Simulation summary

## [Sn(NH3)4]2+ (solvent: water), distorted seesaw, singlet
ωB97M-V/SMD//B3LYP-D4 with no outer waters results
Sn IAO atomic charge: 1.06 e
average ammine ligand charge (IAO): 0.24 e
net atomic charge of the most positive H from IAO population analysis: 0.350 e

## bare W(110) surface relative to amorphous HfO2 with 6.7 OH nm⁻², initial uptake of tetrakis(dimethylamido)hafnium after the inhibitor bis(dimethylamino)dimethylsilane (100 Pa; a full layer wherever it stays), p_precursor = 10 Pa
transition-state theory on rev-vdW-DF2//r2SCAN+rVV10 (no better than guessing on published processes) results
remark: this method missed its lab check on sticking probabilities; first steps on ideal surfaces, not a film's selectivity; one patch of a glass that a learned potential made; the limits are for a further step that takes 1 s or no time; this approach missed its lab check on selectivity; uptake on HfO2 is rough; uptake on W(110) may be too high
lower limit of log10 r_uptake(W(110)) − log10 r_uptake(HfO2) at 150 °C: -9.0
lower limit of log10 r_uptake(W(110)) − log10 r_uptake(HfO2) at 250 °C: -7.2
lower limit of log10 r_uptake(W(110)) − log10 r_uptake(HfO2) at 350 °C: -5.9
upper bound for the uptake rate on W(110) relative to that on HfO2, as log10, at 150 °C: -1.5
upper bound for the uptake rate on W(110) relative to that on HfO2, as log10, at 250 °C: -1.0
upper bound for the uptake rate on W(110) relative to that on HfO2, as log10, at 350 °C: -0.7

## free pair of neutral lanthanum atoms, pair energy minus the sum of the isolated-atom energies, lowest state found
scalar-relativistic LDA results
remark: not checked against measurements
pair potential V(r) at r = 0.8 Å: 767.5 eV
pair potential V(r) at r = 0.9 Å: 485.1 eV
pair potential V(r) at r = 1 Å: 319.0 eV
pair potential V(r) at r = 1.1 Å: 217.1 eV
pair potential V(r) at r = 1.2 Å: 150.3 eV
pair potential V(r) at r = 1.3 Å: 104.9 eV

## Ta(NH3)I4* dissociation to Ta(NH2)I4* + H* over ε-TaN(10-11) with N termination
harmonic transition-state theory on rev-vdW-DF2 results
remark: this method missed its lab check on barriers; only an estimate, as no saddle converged; further bonds break past the saddle
log10(k_1/s⁻¹), forward step, T = 200 °C: 5.9
log10(k_1/s⁻¹), forward step, T = 300 °C: 7.1
log10(k_1/s⁻¹), forward step, T = 400 °C: 8.0
base-10 logarithm of the per-site reverse rate constant in s⁻¹ at 300 °C and unit coverages: -4.8